First-principles data

ordered GaSb<sub>0.5</sub>As<sub>0.5</sub> (Cm, monoclinic) was studied in DFT-r2SCAN, where its N(E) within ~0.4 eV of E<sub>F</sub> equals 0.034 states/eV per atom.
NbW<sub>2</sub>S<sub>3</sub>Te<sub>3</sub> (Cm, monoclinic) ((100) biaxial strain, ε = -1.2%) was studied in DFT-r2SCAN, where its calculated bandgap equals 0.0 eV.
ordered Hf<sub>0.5</sub>Ti<sub>1.5</sub>N (P4mm, tetragonal) (+1.5% axial strain in the [001] direction) was studied in DFT-r2SCAN, where its a-axis length equals 3.114 Å, its c lattice constant equals 8.120 Å, its calculated density equals 7.386 g/cm^3, its mean NN distance equals 2.111 Å, its minimum distance from Ti to its nearest neighbors equals 2.029 Å and its longest Ti bond length in the first coordination shell equals 2.204 Å.
LaAu5 (F-43m) was studied in DFT-r2SCAN, where its calculated density equals 15.25 g/cm^3, its mean NN distance equals 2.936 Å, its a-axis length equals 7.881 Å and its average Au-site bond length (first coordination sphere) equals 2.993 Å.
PtCu<sub>2</sub>Al<sub>3</sub> (P4/mmm, tetragonal) was studied in EAM (force field) (remark: doubtful: it relaxed to a cell whose proportions differ from the given one's by over 8%), where its lowest ω<sub>opt</sub>(Γ) (< 0 if imaginary) equals 82.00 cm^-1.
MgZnSSe (R3m, rhombohedral) ((10-10) biaxial strain, ε = +2%) was studied in DFT-PBEsol (remark: without LO-TO splitting), where its maximum zone-center phonon frequency (no LO-TO splitting) equals 337 cm^-1.
Within HSE06+BSE, InHgGaF<sub>6</sub> (P312, trigonal) is found to have a median optical excitation energy of 4.953 eV.
Within DFT-PBEsol, Mn4Pd8MgZnBi2 (C2/m) is found to have a ΔE<sub>f</sub> of -0.2 eV atom⁻¹.